DFT results

PET-OMat-S (machine-learned potential) predicts that P substituting for Te (next to 2 Ac, 3 Na and 1 Sb) in Na2AcSbTe4 (space group P2/m) (1 in 16) has a ΔE_sub of 1.32 eV.
HSE06 predicts that a free-standing 2D crystal of Fe2NiTe2 (remark: doubtful: this k-mesh is coarse for a metal) has a work function φ of 4.35 eV.
r2SCAN gives a MgYNi2Si2(11-20) slab (space group P-3m1) (t_film = 8.1 Å) a surface energy σ of 1.56 J m-2.
rVV10 gives ordered AgBr0.5Cl1.5 (space group Pm) a bulk elastic modulus of 26 GPa.
r2SCAN gives the neutral point defect H_i in Ca2RhN2 (space group I4/mmm) (25-atom supercell, referenced to the pure elements) a formation energy E_f of -0.32 eV.
r2SCAN+rVV10 gives a NbNi3(0001) slab (space group R-3m) (t_film = 6.4 Å) a work function φ of 4.96 eV.
LDA predicts that the (110) surface of Sc3Pd2Zn (space group P4/mmm) (7.0 Å film) (remark: doubtful) has a DOS near E_F (about ±0.2 eV) of 0.769 states/eV per atom.
PBEsol gives Sr3Au2In7 (space group C2/m) a DOS near E_F (about ±0.4 eV) of 0.416 states/eV per atom.
HISS predicts that a Sr3SSe2(11-20) slab (space group P-3m1) (t_film = 10.8 Å) has a VBM depth below vacuum of 4.83 eV.
PBEsol+U predicts that the point defect Ni_Nb in rhombohedral perovskite potassium metaniobate (Ni doping level: 25%) (remark: doubtful: the moment doesn't fit the electron count, so bands are partly filled on this k-mesh) has a net spin magnetisation per cell of 1.74 Bohr magnetons and a maximum site-projected spin moment of 0.973 Bohr magnetons.
N12-SX gives the (110) surface of Hg2STe (space group I-42d) (4.4 Å film) a VBM depth below vacuum of 5.48 eV.
PET-MAD-S 1.6 (machine-learned potential) gives In3BiSSeTe4 (space group Cm) (remark: doubtful: it includes the strain energy of another functional's geometry) a mixing enthalpy with respect to Cm In4SSeTe4 and Cm Bi4SSeTe4 of -2.412 meV/atom.